First-principles data

Within r2SCAN ΔSCF on r2SCAN+rVV10 geometries, a C atom (bonded to H, C and 2 Co) of intact adsorbed dicobalt hexacarbonyl tert-butylacetylene on fluorinated m-HfO2(-111) at a coverage of 18.3 F atoms nm⁻² (θ = 0.76 nm⁻²) (remark: not checked against measurements; the surface is metastable, as it has a lower form; a bond of the surface opens; less sure, as electrons probably drifted into a level that the hole pulls down) is found to have a core-level C 1s binding-energy shift (relative to C bonded to H, C and 2 Co in gaseous CCTBA) of 0.12 eV and a final-state (screening) part of the C 1s shift (relative to C bonded to H, C and 2 Co in gaseous CCTBA) of -0.74 eV.